{"compound": "amorphous In–Se (18 at.% In and 82 at.% Se)", "method": "r2SCAN+rVV10", "remark": "a learned potential made the glass", "mass density [g/cm³]": 4.790, "Young modulus [GPa]": 19.4, "average atomic coordination": 2.74, "mean bond length [Å]": 2.555, "energy of formation from the elements [eV per atom]": -0.184}
{"compound": "amorphous Bi58Hf18Ti5Te19 oxide", "method": "r2SCAN+rVV10", "remark": "a learned potential made the glass", "mass density [g/cm³]": 7.845, "Young modulus [GPa]": 58.2, "average cation coordination number": 5.27, "mean bond length [Å]": 2.194, "energy of formation from the elements [eV per atom]": -1.86}
{"compound": "amorphous hafnium titanium oxide (Ti/(Hf+Ti) = 0.1)", "method": "r2SCAN+rVV10", "remark": "a learned potential made the glass", "mass density [g/cm³]": 8.976, "Young modulus [GPa]": 148, "average cation coordination number": 6.31, "mean bond length [Å]": 2.086, "energy of formation from the elements [eV per atom]": -3.69}
{"compound": "amorphous Hf0.62Ta0.38Ox", "method": "r2SCAN+rVV10", "remark": "a learned potential made the glass", "mass density [g/cm³]": 8.873, "Young modulus [GPa]": 133, "average cation coordination number": 6.22, "mean bond length [Å]": 2.066, "energy of formation from the elements [eV per atom]": -3.44}
{"compound": "amorphous In–Si–Se (17 at.% In, 19 at.% Si and 64 at.% Se)", "method": "r2SCAN+rVV10", "remark": "a learned potential made the glass", "mass density [g/cm³]": 4.220, "Young modulus [GPa]": 19.2, "average atomic coordination": 2.97, "mean bond length [Å]": 2.472, "energy of formation from the elements [eV per atom]": -0.465}
{"compound": "amorphous Ge–Sb–Se (29 at.% Ge, 18 at.% Sb and 53 at.% Se)", "method": "r2SCAN+rVV10", "remark": "a learned potential made the glass", "mass density [g/cm³]": 4.875, "Young modulus [GPa]": 22.6, "average atomic coordination": 2.80, "mean bond length [Å]": 2.529, "energy of formation from the elements [eV per atom]": -0.141}
{"compound": "amorphous Ge–Te (15 at.% Ge and 85 at.% Te)", "method": "a learned potential", "mass density [g/cm³]": 5.490, "number density (ρN) [atoms/nm³]": 27.70, "average coordination number Z": 2.553}
{"compound": "amorphous Ge–As–Se–S (48 at.% Ge, 5 at.% As, 22 at.% Se and 25 at.% S)", "method": "r2SCAN+rVV10", "remark": "a learned potential made the glass", "mass density [g/cm³]": 4.222, "Young modulus [GPa]": 33.6, "average atomic coordination": 3.01, "mean bond length [Å]": 2.403, "energy of formation from the elements [eV per atom]": -0.129}
{"compound": "amorphous Si-Al-La-O-N (cation ratio Si:Al:La = 59:25:16, N/(N+O) = 0.27)", "method": "r2SCAN+rVV10", "remark": "a learned potential made the glass", "mass density [g/cm³]": 3.489, "Young modulus [GPa]": 110, "average cation coordination number": 4.54, "mean bond length [Å]": 1.922, "energy of formation from the elements [eV per atom]": -2.60}
{"compound": "amorphous Ge–Te–S (33 at.% Ge, 49 at.% Te and 18 at.% S)", "method": "r2SCAN+rVV10", "remark": "a learned potential made the glass", "mass density [g/cm³]": 4.776, "Young modulus [GPa]": 21.0, "average atomic coordination": 2.70, "mean bond length [Å]": 2.549, "energy of formation from the elements [eV per atom]": -0.0266}
{"compound": "amorphous Sn–Ge–Te (6 at.% Sn, 20 at.% Ge and 74 at.% Te)", "method": "r2SCAN+rVV10", "remark": "a learned potential made the glass", "mass density [g/cm³]": 5.526, "Young modulus [GPa]": 20.4, "average atomic coordination": 2.61, "mean bond length [Å]": 2.752, "energy of formation from the elements [eV per atom]": 0.0378}
{"compound": "amorphous W56N39Mo5", "method": "DFT-r2SCAN", "remark": "a learned potential made the glass", "mass density [g/cm³]": 14.69, "energy of formation from the elements [eV per atom]": -0.00529}
{"compound": "Fe–Ni–P glass (54 at.% Fe, 34 at.% Ni and 12 at.% P)", "method": "DFT-r2SCAN", "remark": "a learned potential made the glass", "mass density [g/cm³]": 7.719, "average atomic coordination": 12.3, "mean bond length [Å]": 2.530, "energy of formation from the elements [eV per atom]": -0.0738}
{"compound": "amorphous La0.48Si0.47Ti0.05Ox", "method": "a learned potential", "mass density [g/cm³]": 4.532, "number density (ρN) [atoms/nm³]": 68.22, "average cation coordination number": 5.689}
{"compound": "amorphous zinc indium tin oxide (Zn0.56In0.23Sn0.21O1.325)", "method": "r2SCAN+rVV10", "remark": "a learned potential made the glass", "mass density [g/cm³]": 6.289, "Young modulus [GPa]": 108, "average cation coordination number": 4.91, "mean bond length [Å]": 2.057, "energy of formation from the elements [eV per atom]": -1.67}
{"compound": "amorphous Al-Si-Hf-O-N (cation ratio Al:Si:Hf = 59:34:7, N/(N+O) = 0.46)", "method": "r2SCAN+rVV10", "remark": "a learned potential made the glass", "mass density [g/cm³]": 3.654, "Young modulus [GPa]": 184, "average cation coordination number": 4.33, "mean bond length [Å]": 1.831, "energy of formation from the elements [eV per atom]": -2.22}
{"compound": "amorphous Ge–As–Te–Se (16 at.% Ge, 18 at.% As, 11 at.% Te and 55 at.% Se)", "method": "r2SCAN+rVV10", "remark": "a learned potential made the glass", "mass density [g/cm³]": 4.502, "Young modulus [GPa]": 16.8, "average atomic coordination": 2.51, "mean bond length [Å]": 2.441, "energy of formation from the elements [eV per atom]": -0.0989}
{"compound": "amorphous La0.34Ti0.13Te0.53Ox", "method": "r2SCAN+rVV10", "remark": "a learned potential made the glass", "mass density [g/cm³]": 5.442, "Young modulus [GPa]": 51.5, "average cation coordination number": 5.23, "mean bond length [Å]": 2.222, "energy of formation from the elements [eV per atom]": -2.29}
{"compound": "Fe–Co–Cr–Hf glass (66 at.% Fe, 14 at.% Co, 10 at.% Cr and 10 at.% Hf)", "method": "DFT-r2SCAN", "remark": "a learned potential made the glass", "mass density [g/cm³]": 8.773, "average atomic coordination": 12.6, "mean bond length [Å]": 2.653, "energy of formation from the elements [eV per atom]": 0.100}
{"compound": "amorphous Si0.67La0.27Zn0.06Ox", "method": "r2SCAN+rVV10", "remark": "a learned potential made the glass", "mass density [g/cm³]": 3.661, "Young modulus [GPa]": 66.1, "average cation coordination number": 4.80, "mean bond length [Å]": 1.996, "energy of formation from the elements [eV per atom]": -3.14}
{"compound": "amorphous Ge–As–Se–S (27 at.% Ge, 23 at.% As, 31 at.% Se and 19 at.% S)", "method": "r2SCAN+rVV10", "remark": "a learned potential made the glass", "mass density [g/cm³]": 4.032, "Young modulus [GPa]": 20.8, "average atomic coordination": 2.76, "mean bond length [Å]": 2.378, "energy of formation from the elements [eV per atom]": -0.131}
{"compound": "amorphous Ga–Sb–Te–Se (12 at.% Ga, 30 at.% Sb, 25 at.% Te and 33 at.% Se)", "method": "r2SCAN+rVV10", "remark": "a learned potential made the glass", "mass density [g/cm³]": 5.384, "Young modulus [GPa]": 22.7, "average atomic coordination": 2.77, "mean bond length [Å]": 2.679, "energy of formation from the elements [eV per atom]": -0.216}
{"compound": "Co–W–B glass (70 at.% Co, 8 at.% W and 22 at.% B)", "method": "DFT-r2SCAN", "remark": "a learned potential made the glass", "mass density [g/cm³]": 9.650, "average atomic coordination": 12.1, "mean bond length [Å]": 2.420, "energy of formation from the elements [eV per atom]": 0.0662}
{"compound": "amorphous Si0.61B0.3Zr0.09Ox", "method": "r2SCAN+rVV10", "remark": "a learned potential made the glass", "mass density [g/cm³]": 2.353, "Young modulus [GPa]": 47.0, "average cation coordination number": 3.76, "mean bond length [Å]": 1.598, "energy of formation from the elements [eV per atom]": -2.91}
{"compound": "amorphous Ge–Te–Se (19 at.% Ge, 38 at.% Te and 43 at.% Se)", "method": "r2SCAN+rVV10", "remark": "a learned potential made the glass", "mass density [g/cm³]": 4.804, "Young modulus [GPa]": 15.4, "average atomic coordination": 2.41, "mean bond length [Å]": 2.517, "energy of formation from the elements [eV per atom]": -0.0523}
{"compound": "amorphous As10Ge6Te76Se8", "method": "r2SCAN+rVV10", "remark": "a learned potential made the glass", "mass density [g/cm³]": 5.462, "Young modulus [GPa]": 19.2, "average atomic coordination": 2.38, "mean bond length [Å]": 2.723, "energy of formation from the elements [eV per atom]": 0.0892}
{"compound": "amorphous Ge–Te–Se (26 at.% Ge, 59.9 at.% Te and 14.1 at.% Se)", "method": "a learned potential", "mass density [g/cm³]": 5.103, "number density (ρN) [atoms/nm³]": 28.86, "average coordination number Z": 2.631}
{"compound": "amorphous Si–Sb–Te (29 at.% Si, 22 at.% Sb and 49 at.% Te)", "method": "r2SCAN+rVV10", "remark": "a learned potential made the glass", "mass density [g/cm³]": 4.829, "Young modulus [GPa]": 22.5, "average atomic coordination": 2.85, "mean bond length [Å]": 2.632, "energy of formation from the elements [eV per atom]": 0.0427}
{"compound": "amorphous Zn0.57Sn0.25W0.18Ox", "method": "r2SCAN+rVV10", "remark": "a learned potential made the glass", "mass density [g/cm³]": 6.233, "Young modulus [GPa]": 89.1, "average cation coordination number": 4.85, "mean bond length [Å]": 1.985, "energy of formation from the elements [eV per atom]": -1.81}
{"compound": "amorphous SiMgOx (Si:Mg = 89:11)", "method": "r2SCAN+rVV10", "remark": "a learned potential made the glass", "mass density [g/cm³]": 2.314, "Young modulus [GPa]": 72.0, "average cation coordination number": 4.03, "mean bond length [Å]": 1.664, "energy of formation from the elements [eV per atom]": -2.96}
{"compound": "amorphous Zr73Sr14Ta13 oxide", "method": "r2SCAN+rVV10", "remark": "a learned potential made the glass", "mass density [g/cm³]": 5.721, "Young modulus [GPa]": 117, "average cation coordination number": 6.54, "mean bond length [Å]": 2.193, "energy of formation from the elements [eV per atom]": -3.55}
{"compound": "amorphous La-Si-Mg-O-N (cation ratio La:Si:Mg = 50:39:11, N/(N+O) = 0.22)", "method": "r2SCAN+rVV10", "remark": "a learned potential made the glass", "mass density [g/cm³]": 4.929, "Young modulus [GPa]": 87.1, "average cation coordination number": 5.56, "mean bond length [Å]": 2.242, "energy of formation from the elements [eV per atom]": -2.95}